At the PET-MAD-S 1.6 (machine-learned potential) level, the (001) surface of NaAlSe2 in C2/m (11.3 Å film) shows a surface energy of 0.47 J/m2.
According to GGA-PBEsol, a (001)-oriented surface of orthorhombic Ti5TaRu6 in Immm (6.5 Å film) has a surface energy of 2.79 J/m2.
At the HSE level, a (010)-oriented surface of monoclinic Cs2TlAs in P21/m (5.0 Å film) shows a surface energy of 0.13 J/m2.
At the r²SCAN level, a (10-10)-oriented surface of hexagonal Ba5Ca in P-62m (6.4 Å film) (remark: doubtful: the cells may differ in a second way, such as a distortion that only some of them made, so their differences needn't come from the stated change) shows a surface energy of 0.34 J/m2.
According to r2SCAN+D4, a (100)-oriented surface of tetragonal ordered CdSe0.5Te0.5 in P4/nmm (8.3 Å film) (remark: doubtful: it includes the strain energy of another functional's geometry) has a surface energy of 0.25 J/m2.
According to GGA-PBEsol, the (110) surface of Ca3AgIn2 in P4/mmm (5.2 Å film) has a surface energy of 0.66 J/m2.
At the r²SCAN level, a (101)-oriented surface of tetragonal Ca3Ga2O6 in I4/mmm (3.7 Å film) shows a surface energy of 0.92 J/m2.
According to HSE, a (110)-oriented surface of tetragonal CoNiCuAl3 in P4mm (8.1 Å film) (remark: doubtful: it includes the strain energy of another functional's geometry) has a surface energy of 1.64 J/m2.
At the r²SCAN level, a (11-20)-oriented surface of trigonal KRhSe2 in P-3m1 (9.6 Å film) shows a surface energy of 0.70 J/m2.
According to HSE, the (010) surface of Mg2ZnSi in Amm2 (7.8 Å film) (remark: doubtful: it includes the strain energy of another functional's geometry) has a surface energy of 0.91 J/m2.
According to BEEF-vdW, the (110) surface of PdAu3Al in C2/m (11.4 Å film) (remark: doubtful: it includes the strain energy of another functional's geometry) has a surface energy of 1.06 J/m2.
At the DFT-LDA level, a (100)-oriented surface of tetragonal Cd2SnGeAs4 in I-42m (8.8 Å film) (remark: doubtful: it includes the strain energy of another functional's geometry) shows a surface energy of 0.78 J/m2.
According to MACE-MPA-0 (machine-learned potential), the (100) surface of ScIn4N5 in I4/m (3.6 Å film) has a surface energy of 1.07 J/m2.
According to DFT-LDA, the (100) surface of RhAg2Zn5 in I4/mmm (9.8 Å film) (remark: doubtful: it includes the strain energy of another functional's geometry) has a surface energy of 1.79 J/m2.
At the DFT-LDA level, a (010)-oriented surface of orthorhombic CuFe2S3 in Pnma (14.4 Å film) (remark: doubtful: it includes the strain energy of another functional's geometry) shows a surface energy of 1.08 J/m2.
At the BEEF-vdW level, a (010)-oriented surface of monoclinic ordered Cd0.6Zn0.4Te in Cm (4.5 Å film) (remark: doubtful: it includes the strain energy of another functional's geometry) shows a surface energy of 0.20 J/m2.
At the HSE level, the (110) surface of V3PdCu in I4mm (8.5 Å film) (remark: doubtful: it includes the strain energy of another functional's geometry) shows a surface energy of 2.20 J/m2.
According to optB88-vdW, a (001)-oriented surface of tetragonal TaPd2 in I4/mmm (4.2 Å film) has a surface energy of 2.20 J/m2.
At the r2SCAN+D3(BJ) level, a (100)-oriented surface of tetragonal Cu2PS4 in I-42m (13.3 Å film) shows a surface energy of 0.53 J/m2.
At the r2SCAN+D3(BJ)-ATM level, a (100)-oriented surface of triclinic RbICl in P-1 (13.7 Å film) shows a surface energy of 0.23 J/m2.
At the r²SCAN level, a (001)-oriented surface of monoclinic LaGa3 in C2/m (20.8 Å film) shows a surface energy of 1.01 J/m2.
At the HSE level, a (11-20)-oriented surface of hexagonal TaW3N4 in P-6m2 (4.3 Å film) (remark: doubtful: it includes the strain energy of another functional's geometry) shows a surface energy of 2.40 J/m2.
According to HISS+SOC, a (100)-oriented surface of tetragonal SrZnBiSb in I4/mmm (4.5 Å film) (remark: doubtful: it includes the strain energy of another functional's geometry) has a surface energy of 0.43 J/m2.
According to WC, a (100)-oriented surface of orthorhombic TiPdAu2 in Pmmn (7.0 Å film) (remark: doubtful: it includes the strain energy of another functional's geometry) has a surface energy of 1.72 J/m2.
At the GGA-PBEsol level, a (10-10)-oriented surface of hexagonal BaAu5 in P6/mmm (16.0 Å film) shows a surface energy of 1.07 J/m2.
At the r²SCAN level, the (110) surface of rock-salt GaTe in Fm-3m (8.2 Å film) shows a surface energy of 0.29 J/m2.
At the HSE level, a (100)-oriented surface of orthorhombic Y2GaSi2 in Immm (6.0 Å film) (remark: doubtful: it includes the strain energy of another functional's geometry) shows a surface energy of 1.42 J/m2.
At the r2SCAN+rVV10 level, the (10-11) surface of BaMg3 in P63/mmc (8.2 Å film) (remark: doubtful: the cell, or its vacuum, may be too small for this result) shows a surface energy of 0.49 J/m2.
According to SevenNet-0 (machine-learned potential), a (100)-oriented surface of tetragonal RbAgI2 in I-4m2 (4.5 Å film) has a surface energy of 0.09 J/m2.
At the SOGGA level, a (11-20)-oriented surface of rhombohedral Ir2PdNi in R-3m (5.4 Å film) (remark: doubtful: it includes the strain energy of another functional's geometry) shows a surface energy of 2.97 J/m2.
According to HSE, a (110)-oriented surface of tetragonal AuSnSb2 in I-42d (9.0 Å film) (remark: doubtful: it includes the strain energy of another functional's geometry) has a surface energy of 0.36 J/m2.
At the r2SCAN+SOC level, the (110) surface of GaGe2Bi in I-42d (10.6 Å film) shows a surface energy of 0.67 J/m2.